{"formula": "Ba2Nb5O9", "sg": "P4/mmm", "xc": "r2SCAN meta-GGA", "resistivity times mean free path along worst axis [×10⁻¹⁶ Ω m²]": 178}
{"formula": "CuP2", "sg": "Pna21", "xc": "r2SCAN meta-GGA", "resistivity times mean free path along worst axis [×10⁻¹⁶ Ω m²]": 32.4}
{"formula": "tetragonal Pt5InBi", "sg": "P4/mmm", "xc": "r2SCAN meta-GGA", "resistivity times mean free path along worst axis [×10⁻¹⁶ Ω m²]": 26.9}
{"formula": "orthorhombic NiPt", "sg": "Pmmn", "xc": "r2SCAN meta-GGA", "resistivity times mean free path along worst axis [×10⁻¹⁶ Ω m²]": 6.92, "spin polarisation of current [%]": 16}